First-principles data

Task: estimate the revPBE result for Pb6C5Ge in P3m1.
Answer: calculated bandgap energy 0.0 eV

Task: estimate the PBE result for Co2LaGeSi in I4mm.
Answer: mean atomic volume 17 Å³/atom

Task: estimate the PBEsol result for GaInN2 in P3m1.
Answer: elastic stiffness coefficient c33 308.5 GPa and elastic stiffness coefficient c44 59.81 GPa

Task: estimate the r2SCAN+rVV10 result for Mo2GaC MAX phase in P63/mmc (+2.4% biaxial strain in the (0001) plane, other dimensions held).
Answer: density of states N(E) averaged over approximately E_F ± 0.2 eV 0.568 states/eV per atom

Task: estimate the PBE result for SnSiGeAs4 in P2.
Answer: lattice parameter a 5.440 Å, lattice parameter b 11.34 Å, lattice parameter c 5.673 Å, density ρ 4.927 g cm⁻³, mean NN distance 2.478 Å and conventional unit cell angle β 90.06 degrees

Task: estimate the r2SCAN+rVV10 result for In2AsN in P-4m2 (-1% biaxial strain in the (001) plane).
Answer: mean atomic volume 21 Å³/atom

Task: estimate the r²SCAN result for WPbBa2O6 in I4/m.
Answer: electron effective mass 0.71 m0

Task: estimate the PBEsol result for Na3PAs2Cl2 in Fmm2 (keeping the Na3PAs2Br2 lattice).
Answer: calculated bandgap energy 0.6 eV

Task: estimate the PBE result for Ti2HfBa3O9 in P4mm (-2.4% isotropic strain within the (001) plane) (remark: doubtful).
Answer: total energy per atom referenced to zero strain 11.53 meV/atom

Task: estimate the PBE+U result for VBaOF4 in Fdd2.
Answer: maximum local spin moment 1.070 μB

Task: estimate the PBEsol result for Al2AgCuSe4 in I-4 (+1% isotropic strain within the (001) plane).
Answer: mean atomic volume 23 Å³/atom

Q: What does PBEsol give for Fe3PtNi4 in P4/mmm (-0.5% uniaxial strain along [001])?
A: The net magnetic moment μ is 1.4 μB per atom.

Q: What does optB88-vdW give for delafossite AgLuO2 (remark: doubtful: the cell isn't fully relaxed; without LO-TO splitting)?
A: The top zone-centre optical mode is 588 cm⁻¹.

Task: estimate the PBE result for V2GdLaO6 in P4/mmm (remark: not the ground state).
Answer: density ρ 7.069 g cm⁻³, mean NN distance 2.090 Å, lattice parameter a 3.874 Å, lattice parameter c 7.733 Å and mean Gd-site bond distance (CN = 12) 2.728 Å

Q: What does PBE give for α-AlH3 (+2% strain along [0001], no Poisson relaxation) (remark: doubtful)?
A: The reciprocal of the direction-averaged inverse hole effective mass is 2.453 m0.

Q: What does PBE give for SnSiGe2 in R3m (-1.6% uniaxial strain along [0001])?
A: The lattice parameter a is 4.185 Å, the lattice parameter c is 20.20 Å, the density ρ is 4.748 g cm⁻³, the mean NN distance is 2.478 Å, the minimum first-shell distance around Ge is 2.396 Å and the distance from Ge to its farthest first-shell neighbor is 2.661 Å.

Q: What does r2SCAN+D3(BJ) give for AlGa2PAs2 in I-4m2 (-2.4% isotropic strain within the (100) plane)?
A: The calculated lowest direct band-gap energy E_dir is 1.491 eV.

Q: What does PET-OMat-S+D3(BJ) (machine-learned potential) give for SnZrHfS6 in P3m1 (+2% isotropic strain within the (0001) plane)?
A: The total energy per atom referenced to zero strain is 8.623 meV/atom and the direction-averaged in-plane stress σ_ip (positive for tension) is 3.010 GPa.

Q: What does PBE give for AlCu2Ni in P2/m (-1% isotropic strain within the (001) plane) (remark: doubtful)?
A: The lattice strain Δd/d_0 of the (001) planes is 0.745 %.

Q: What does LDA give for Hf3CN2 in P-3m1 (+2% uniaxial strain along [0001])?
A: The average lateral strain is -0.524 %.

Q: What does PBEsol give for MoWTaAs3 in Amm2?
A: The density of states N(E) averaged over approximately E_F ± 0.2 eV is 0.502 states/eV per atom.

Q: What does PBEsol give for Pb in Im-3m?
A: The density ρ is 11.51 g cm⁻³, the mean NN distance is 3.387 Å, the lattice parameter a is 3.910 Å and the mean Pb-site bond distance (CN = 8) is 3.387 Å.
Experiment gives Pb (Fm-3m) a density of 11.34 g/cm³ (at STP).

Task: estimate the PBEsol result for SiSn in F-43m.
Answer: heat of formation 0.1 eV/atom

Task: estimate the HSE06 result for a sheet of MoO2 (+2% biaxial strain in its plane).
Answer: electron affinity (EA) 6.1 eV